{"formula": "In2Al5N7", "sg": "I-4m2, tetragonal", "xc": "PET-OMat-S (machine-learned potential)", "formation energy [eV/atom]": -0.97}